First-principles data

formula, symmetry, system, theory, remark, magnetic moment per atom [μB/atom], measured
L10 FeNi, P4/mmm, "uniaxially strained by -3% along [110], zero transverse strain", PBE, -, 1.53, "unstrained Fe0.5Ni0.5 (alloy, Fm-3m): saturation moment per atom 1.56 μB (single crystal, 300 K, disordered, volume magnetization)"
C2CoN2S2, -, "nanosheet, both in-plane lattice constants changed by +1%", rSCAN, -, 0.14, -
ScMn2Sb2, P-3m1, "+2.4% biaxial strain in the (0001) plane, other dimensions held", PBEsol, -, 0.00, -
CaFe2O12Si4, C2, -, HSE03, not the ground state, 0.53, -